CoB2O3F2 (R32) by r2SCAN+U+rVV10 -> volume 9.4 Å³/atom
MgV6O7 (R3m) by r2SCAN+U -> largest site-resolved magnetic moment 2.14 μ_B, saturation magnetisation μ_0M_s 0.00 T, ferromagnetic stabilization energy relative to the lowest competing magnetic order -403 meV per magnetic atom
Cs2Ga2GeAs4 (C2/c) by r2SCAN -> density ρ 4.78 g/cc, formation energy ΔE_cp relative to the most competing phases 25 meV per atom, atomization energy per atom 2.97 eV/atom
NaCaBi (Pnma) by r2SCAN -> computed band gap E_g 0.92 eV
Cs2KMnO4 (P21/m) by r2SCAN+U (remark: the magnetic order is undecided) -> net spin moment 0.00 Bohr magnetons per atom
Mn5Bi2Se2 (P-3m1) by r2SCAN+rVV10 (remark: the magnetic order is undecided) -> largest site-resolved magnetic moment 4.39 μ_B, saturation magnetisation μ_0M_s 0.00 T, magnitude of the spin polarisation of the Fermi-level density of states 0.0 %, ferromagnetic stabilization energy relative to the lowest competing magnetic order -200.2 meV per magnetic atom
CuMn(CO3)2 (P21/c) by r2SCAN+U -> ΔE_f -1.55 eV/atom
Mn4Te3S (Cmcm) by r2SCAN+rVV10 -> density ρ 5.92 g/cc, atomization energy per atom 3.70 eV/atom
SnTa4Te4 (P4/mcc) by r2SCAN+rVV10 -> ΔE_f -0.09 eV/atom
Ni5RhIn3Sn3 (Pmm2) by r2SCAN -> ΔE_f -0.26 eV/atom
Tl2MnFe2S5 (Imm2) by r2SCAN -> largest site-resolved magnetic moment 3.92 μ_B, saturation magnetisation μ_0M_s 0.00 T, ferromagnetic stabilization energy relative to the lowest competing magnetic order -372 meV per magnetic atom
Ac2HAsO2 (P3m1) by r2SCAN -> computed band gap E_g 0.77 eV
Rb2VBr6 (I4/mmm) by r2SCAN+U+rVV10 -> volume 30.7 Å³/atom
layered LiCrO2 by r2SCAN+U -> computed minimum direct band gap 3.48 eV
Au3I5 (I4/m) by r2SCAN+D4 -> net spin moment 0.00 Bohr magnetons per atom
Gd2Mg3Al (R-3m) by r2SCAN -> bulk modulus 50 GPa
Rb2TiF6 (P63mc) by r2SCAN -> ΔE_f -3.53 eV/atom
Ni2PdCl6 (P-3m1) by r2SCAN (remark: the magnetic order is undecided) -> net spin moment 0.00 Bohr magnetons per atom
tetragonal double perovskite Cs2AgAuCl6 by r2SCAN+rVV10 -> shear modulus of elasticity 12 GPa, Young's modulus (Y) 31 GPa
Cs2AgNiF6 (P4/mmm) by r2SCAN+U -> largest site-resolved magnetic moment 1.71 μ_B, saturation magnetisation μ_0M_s 0.00 T, ferromagnetic stabilization energy relative to the lowest competing magnetic order -28 meV per magnetic atom
Be11CAs6 (R3) by r2SCAN+rVV10 -> volume 13.1 Å³/atom
K2Pb2O3 (I213) by r2SCAN -> density ρ 5.95 g/cc, formation energy ΔE_cp relative to the most competing phases -55 meV per atom, atomization energy per atom 3.69 eV/atom [experiment: density 5.98 g/cm³ (cubic)]
kagome-staircase Ni3V2O8 by r2SCAN+rVV10 -> density ρ 4.98 g/cc, atomization energy per atom 5.65 eV/atom [experiment: density 4.86 g/cm³ (powder, X-ray density, X-ray and neutron diffraction)]
LiPd2GeAs (I4mm) by the learned potential PET-MAD, at its own relaxed structure and not DFT's -> MLIP equilibrium volume V_0 17.77 Å³/atom, formation energy of the structure optimised solely with a machine-learnt potential -0.436 eV/atom, MLIP E_hull (MLIP-relaxed structure) 125 meV per atom
CoNS (Pca21) by r2SCAN -> density ρ 5.80 g/cc, atomization energy per atom 4.31 eV/atom
Ca9Ge (Cmcm) by PBE -> density ρ 1.86 g/cc, formation energy ΔE_cp relative to the most competing phases 47 meV per atom, atomization energy per atom 2.23 eV/atom, density of states at the Fermi energy 1.10 per eV per atom
monoclinic NaSbS2 (C2/c), carriers: both by a calculation of masses (PBEsol's bands fitted to HSE06's, with spin-orbit coupling) -> hole Fermi surface complexity factor (HSE06) 1.1, assured p-type complexity factor at the HSE06 level 1.1, smallest HSE06 direct gap between the top two valence bands near the band edge 0.89 eV
Li5Au2Ge2 (P-3m1) by r2SCAN -> volume 15.2 Å³/atom
LiCo2P (Fm-3m) by PBE -> net spin moment 0.00 Bohr magnetons per atom
MgMn3Rh4Te4 (P-4m2) by r2SCAN -> density ρ 7.90 g/cc, formation energy ΔE_cp relative to the most competing phases 62 meV per atom, atomization energy per atom 4.01 eV/atom, density of states at the Fermi energy 0.41 per eV per atom
Th2O3F2 (Cmmm) by r2SCAN -> net spin moment 0.00 Bohr magnetons per atom
WCl4 (C2) by r2SCAN+U+rVV10 -> density ρ 4.59 g/cc, formation energy ΔE_cp relative to the most competing phases 41 meV per atom [experiment: WCl4 (C2/m): density 4.62 g/cm³ (288 to 298 K)]